reaction Ta(N(CH3)2)2(NH)* + H* → Ta(N(CH3)2)(NH)* + HN(CH3)2* on N-terminated ε-TaN(10-11); rev-vdW-DF2 (remark: the saddle is only one stage's, and another may be higher; DFT didn't follow the whole path); Ta-N distance in the transition state (breaking bond) 2.84 Å; N-H distance in the transition state (forming bond) 1.05 Å; magnitude of the transition state's imaginary frequency (rigid slab) 199 cm-1; net Bader charge on the adsorbate in the transition state -0.15 e; zero-point correction to the forward barrier 0.08 eV